Simulation summary

With r2SCAN+rVV10, we obtain for ZnEt2 adsorbed on bare InP(110) (intact molecule, surface coverage 0.68 nm^-2) a shortest Zn_ads–In_surf bond distance of 3.03 angstrom, a shortest C_ads–In_surf bond distance of 2.45 angstrom, a shortest Zn_ads–P_surf bond distance of 2.44 angstrom, a largest Zn-C bond length change upon adsorption of 0.206 angstrom and a largest C-H bond length change upon adsorption of 0.013 angstrom.